Calculated properties

At the PBE0-D3(BJ)//ωB97X-D3(BJ) level, the gas-phase dissociative ionization e⁻ + SiH2(NHtBu)2 → SiH(NHtBu)2⁺ + H + 2 e⁻ (remark: not checked against measurements) shows a thermochemical threshold at 0 K of 9.00 eV.